DFT results

r2SCAN+rVV10 gives the reaction Ru(EtCp)(dmpd) → Ru(dmpd)* + EtCp* (Ru(EtCp)(dmpd) = (2,4-dimethylpentadienyl)(ethylcyclopentadienyl)ruthenium) at a full inhibitor layer of aniline (bound by aniline → C6H6N* + ½ H2; 5.4 per nm²) on bare copper(111) (in-plane cell area 1.48 nm²) (remark: not checked against measurements; a surface atom is drawn up, over an unknown barrier; from a constrained structure, not a true saddle) an apparent barrier (transition state vs. separated reactants) of 2.94 eV, an activation energy Ea referenced to the adsorbed state of 3.47 eV and a transition-state energy difference between the inhibited and uninhibited surfaces (inhibited − uninhibited, each at its best site) of 2.92 eV.
rev-vdW-DF2//r2SCAN+rVV10 predicts that the reaction [C4H7O]* + Mo(cht)(CO)3 → [C4H7O]Mo(cht)(CO)2* + CO (Mo(cht)(CO)3 = tricarbonyl(cycloheptatriene)molybdenum) at a full inhibitor layer of butanal (bound by butanal → C4H7O* + ½ H2; 4.0 per nm²) on bare tungsten(110) (in-plane cell area 1.48 nm²) (remark: not checked against measurements; a spectator ligand has slipped on or left its metal; an unconfirmed saddle; the top may be a constrained point on the way into the layer) has an apparent barrier (transition state vs. separated reactants) of 2.09 eV and an activation energy Ea referenced to the adsorbed state of 2.53 eV.
rev-vdW-DF2//r2SCAN+rVV10 predicts that the reaction Hf(NMe2)4 → HfC8H24N4(H)* (in which the surface's O-H bond parts, with what it took from the surface in brackets; Hf(NMe2)4 = tetrakis(dimethylamido)hafnium) at a full inhibitor layer of CF3C2H4SH (bound by CF3C2H4SH + OH* → C3H4SF3* + H2O; 3.3 per nm²) on amorphous HfO2 surface with an OH density of 6.7 nm⁻² (in-plane cell area 1.19 nm²) (remark: not checked against measurements; from a constrained structure, not a true saddle; one patch of a glass that a learned potential made) has an apparent barrier (transition state vs. separated reactants) of -0.31 eV and an activation energy Ea referenced to the adsorbed state of 0.38 eV.
optB88-vdW//r2SCAN+rVV10 predicts that the reaction [C6H6O3P]* + Ru(tmm)(CO)3 → [C6H6O3P]Ru(tmm)(CO)2* + CO (Ru(tmm)(CO)3 = tricarbonyl(trimethylenemethane)ruthenium) at a full inhibitor layer of phenylphosphonic acid (bound by PhPO3H2 → PC6H6O3* + ½ H2; 4.5 per nm²), less one molecule per cell, on clean TiN(100) surface (in-plane cell area 1.78 nm²) (remark: not checked against measurements; a higher saddle may lie on the way) has an apparent barrier (transition state vs. separated reactants) of 2.17 eV and an activation energy Ea referenced to the adsorbed state of 2.90 eV.
optB88-vdW//r2SCAN+rVV10 gives the reaction Si(OH)(OtBu)3 → C12H27O4Si* + H* (by O-H scission; Si(OH)(OtBu)3 = tris(tert-butoxy)(hydroxy)silane) at a full inhibitor layer of aniline (bound by aniline → C6H6N* + ½ H2; 1.9 per nm²), less one molecule per cell, on bare ruthenium(0001) (in-plane cell area 1.57 nm²) (remark: not checked against measurements; an unconfirmed saddle) an apparent barrier (transition state vs. separated reactants) of -1.79 eV, an activation energy Ea referenced to the adsorbed state of 0.04 eV and a transition-state energy difference between the inhibited and uninhibited surfaces (inhibited − uninhibited, each at its best site) of -0.70 eV.
ωB97M-V//r2SCAN+rVV10 predicts that the reaction O-H* + HfCp(NMe2)3 → O-Hf(C5H5)(NMe2)2* + HNMe2 (HfCp(NMe2)3 = (cyclopentadienyl)tris(dimethylamido)hafnium) at a full inhibitor layer of CF3COOH (bound by CF3COOH + OH* → C2O2F3* + H2O; 3.4 per nm²), less one molecule per cell, on amorphous SiO2 surface with an OH density of 4.1 nm⁻² (in-plane cell area 1.45 nm²) (remark: not checked against measurements; one patch of a glass that a learned potential made; the slab has a lower form) has an apparent barrier (transition state vs. separated reactants) of -0.84 eV, a transition-state energy difference between the inhibited and uninhibited surfaces (inhibited − uninhibited, each at its best site) of 0.87 eV, an energy of the adsorbed products relative to the separated reactants of -1.47 eV and a reaction energy from the separated reactants to the separated products of -1.11 eV.